DFT results

r²SCAN+D4 gives BaGd2CuO5 (Pnma) a computed E_gap of 1.54 eV.